DFT results

- tantalum disilicide (space group P6₂22), off-stoichiometric, +0.2 at.% Ta: r2SCAN + transition-state theory with r2SCAN vibrations (remark: this method missed its lab check on diffusion in compounds; a lower path may exist) Arrhenius activation energy of the c-axis mass-transport diffusion coefficient of Ta (not the tracer coefficient) at 300 °C 1.67 eV, log10 of the mass-transport (non-tracer) diffusion coefficient of Ta along the c axis in cm²/s at 100 °C -27.2, log10 of the mass-transport (non-tracer) diffusion coefficient of Ta along the c axis in cm²/s at 300 °C -19.3, log10 of the mass-transport (non-tracer) diffusion coefficient of Ta along the c axis in cm²/s at 400 °C -17.1, Arrhenius pre-exponential term for net Ta transport diffusivity along [001], not tracer diffusivity 2e-05 cm²/s, c-axis diffusion activation volume of Ta for net transport, not tracer diffusion 0.24 atomic volumes
- ditantalum silicide (space group I4/mcm), exactly stoichiometric: RPBE + transition-state theory with r2SCAN vibrations (remark: the same calculation in r2SCAN missed its lab check on diffusion in compounds; a lower path may exist) Arrhenius activation energy of the c-axis mass-transport diffusion coefficient of Ta (not the tracer coefficient) at 300 °C 5.35 eV, log10 of the mass-transport (non-tracer) diffusion coefficient of Ta along the c axis in cm²/s at 100 °C -73.0, log10 of the mass-transport (non-tracer) diffusion coefficient of Ta along the c axis in cm²/s at 300 °C -47.8, log10 of the mass-transport (non-tracer) diffusion coefficient of Ta along the c axis in cm²/s at 400 °C -40.8
- tantalum trialuminide (space group I4/mmm), D0_22 structure, 0.2 at.% excess Ta: r2SCAN + transition-state theory with r2SCAN vibrations (remark: this method missed its lab check on diffusion in compounds; a lower path may exist) Arrhenius activation energy of the c-axis mass-transport diffusion coefficient of Ta (not the tracer coefficient) at 300 °C 2.91 eV, log10 of the mass-transport (non-tracer) diffusion coefficient of Ta along the c axis in cm²/s at 100 °C -43.2, log10 of the mass-transport (non-tracer) diffusion coefficient of Ta along the c axis in cm²/s at 300 °C -29.4, log10 of the mass-transport (non-tracer) diffusion coefficient of Ta along the c axis in cm²/s at 400 °C -25.6, Arrhenius pre-exponential term for net Ta transport diffusivity along [001], not tracer diffusivity 0.0002 cm²/s, c-axis diffusion activation volume of Ta for net transport, not tracer diffusion 0.82 atomic volumes